Computed values

Ca$_2$NH [Fd-3m, no. 227], neutral vacant N site, supercell size: 32 atoms, reference: pure elements by SevenNet-0+D3(BJ) (machine-learned potential) => formation energy 1.86 eV
Al$_7$P$_6$As [R3m, no. 160], neutral vacant Al site (site 7 of 7), supercell size: 56 atoms, reference: pure elements by r2SCAN+rVV10 (remark: doubtful: it includes the strain energy of another functional's geometry) => formation energy 5.26 eV
Ni$_3$CuAl$_2$ [Cmmm, no. 65], neutral vacant Ni site (next to 6 Al, 2 Cu and 4 Ni), supercell size: 36 atoms, reference: pure elements by PET-OMat-S (machine-learned potential) => formation energy 1.50 eV
TiNbO4 [Cm], neutral Nb vacancy (site 2 of 3), 36-atom cell, from the pure elements by r2SCAN+rVV10 (remark: doubtful: it includes the strain energy of another functional's geometry) => formation energy 2.49 eV
HgZn$_3$STe$_3$ [Amm2, no. 38], neutral vacant Te site (next to 4 Zn), supercell size: 32 atoms, reference: pure elements by DFT-r2SCAN => formation energy 3.26 eV
fluorite PuO$_2$, neutral vacant O site, Pu-rich limit, 24-atom supercell by DFT-PBEsol => formation energy -0.94 eV
In2Ga3AsSb4 [Imm2], neutral In-on-Sb antisite (site 3 of 4), 30-atom cell, from the pure elements by DFT-r2SCAN => formation energy 1.52 eV
Zr$_2$Cu$_2$GeSiSb$_2$ [P-4m2, no. 115], neutral vacant Si site, supercell size: 32 atoms, reference: pure elements by DFT-PBEsol => formation energy 1.68 eV
La$_2$Ir$_4$CuAs$_3$ [P-4m2, no. 115], neutral As self-interstitial, supercell size: 30 atoms, reference: pure elements by r2SCAN+D3(BJ) (remark: doubtful: it includes the strain energy of another functional's geometry) => formation energy 2.47 eV
Zr$_3$MoSi$_2$ [Pmc2$_1$, no. 26], neutral vacant Si site (9-fold site), supercell size: 24 atoms, reference: pure elements by DFT-r2SCAN => formation energy 3.26 eV
TaNb2CN2 [P3m1], neutral Nb-on-Ta antisite (site 2 of 2), 48-atom cell, from the pure elements by r2SCAN+SOC (remark: doubtful: it includes the strain energy of another functional's geometry) => formation energy -0.09 eV
WMo$_7$ [P4/mmm, no. 123], neutral Mo on the W site, W-rich limit, 32-atom supercell by DFT (LDA) (remark: doubtful: it includes the strain energy of another functional's geometry) => formation energy 0.03 eV
Ga$_5$N$_2$As$_3$ [C2, no. 5], neutral Ga self-interstitial, supercell size: 30 atoms, reference: pure elements by r2SCAN+D3(BJ) (remark: doubtful: it includes the strain energy of another functional's geometry) => formation energy 3.29 eV
InAl$_2$B$_3$N$_6$ [Cm, no. 8], neutral vacant N site (site 1 of 6), supercell size: 36 atoms, reference: pure elements by WC (remark: doubtful: it includes the strain energy of another functional's geometry) => formation energy 3.60 eV
V$_2$Fe$_3$Ge [P6$_3$/mmc, no. 194], neutral vacant vanadium site, supercell size: 36 atoms, reference: pure elements by PET-OMat-S (machine-learned potential) => formation energy 2.58 eV
ScPtAg [P4/nmm], neutral Sc-on-Ag antisite, 24-atom cell, from the pure elements by r2SCAN+SOC (remark: doubtful: it includes the strain energy of another functional's geometry) => formation energy 0.36 eV
NbVI$_6$ [P-31m, no. 162], neutral Li interstitial, supercell size: 24 atoms, reference: pure elements by rVV10 (remark: doubtful: the cell isn't fully relaxed) => formation energy -1.56 eV
Pd$_2$AuSn [P4/mmm, no. 123], neutral Au on the Pd site, supercell size: 32 atoms, reference: pure elements by BEEF-vdW (remark: doubtful: it relaxed to a cell whose proportions differ from the given one's by over 8%) => formation energy 0.82 eV
KAg$_3$CdC$_6$N$_6$ [P312, no. 149], neutral H interstitial, supercell size: 34 atoms, reference: pure elements by DFT (LDA) (remark: doubtful: it includes the strain energy of another functional's geometry) => formation energy 1.34 eV
V$_3$Cu [Pm-3n, no. 223], neutral vanadium on the Cu site, V-rich limit, 32-atom supercell by PET-OMat-S (machine-learned potential) => formation energy -0.04 eV
In$_6$N$_5$As [P3m1, no. 156], neutral vacant In site (site 3 of 6), supercell size: 36 atoms, reference: pure elements by MS0 (remark: doubtful: it includes the strain energy of another functional's geometry) => formation energy 4.73 eV
Ca2Pd9Bi [P4/mmm], neutral Pd vacancy (site 2 of 4), 24-atom cell, from the pure elements by DFT-HSE06 (remark: doubtful: it includes the strain energy of another functional's geometry) => formation energy 1.03 eV
Mg4RhGa [I4/mcm], neutral Rh vacancy, 24-atom cell, from the pure elements by DFT-PBEsol (remark: doubtful) => formation energy 1.99 eV
Zr$_3$Cr$_8$Al [P3m1, no. 156], neutral Al on the Cr site (site 1 of 4), supercell size: 36 atoms, reference: pure elements by DFT (LDA) (remark: doubtful: it includes the strain energy of another functional's geometry) => formation energy -0.69 eV
YCo$_3$Cu$_2$ [P6/mmm, no. 191], neutral vacant Cu site, supercell size: 36 atoms, reference: pure elements by BEEF-vdW (remark: doubtful: it includes the strain energy of another functional's geometry) => formation energy 0.90 eV
Hg$_3$ZnSe$_2$Te$_2$ [R3m, no. 160], neutral vacant Zn site, supercell size: 32 atoms, reference: pure elements by DFT-r2SCAN => formation energy 1.84 eV
Sc$_5$Au$_4$In [P4/mmm, no. 123], neutral Sc on the Au site (site 1 of 2), supercell size: 40 atoms, reference: pure elements by PET-MAD-S 1.6 (machine-learned potential) => formation energy 1.82 eV
Cd$_8$S$_7$Se [Pmm2, no. 25], neutral vacant S site (site 1 of 5), supercell size: 32 atoms, reference: pure elements by mBEEF (remark: doubtful: it includes the strain energy of another functional's geometry) => formation energy 3.11 eV
Mo$_5$Ge$_3$C [P6$_3$/mcm, no. 193], neutral vacant Ge site, supercell size: 36 atoms, reference: pure elements by DFT (LDA) (remark: doubtful: it includes the strain energy of another functional's geometry) => formation energy 2.90 eV
Ba2Zn3In2 [C2/m], neutral Zn interstitial, 28-atom cell, from the pure elements by DFT-HSE06 (remark: doubtful: it includes the strain energy of another functional's geometry) => formation energy 0.18 eV
Nb2F5 [Im-3m], neutral F vacancy (site 2 of 2), 42-atom cell, Nb-rich by OFR2 (remark: doubtful: it includes the strain energy of another functional's geometry) => formation energy 1.93 eV
Ca$_2$YAg [P4mm, no. 99], neutral vacant Y site, supercell size: 32 atoms, reference: pure elements by SevenNet-0 (machine-learned potential) => formation energy 0.67 eV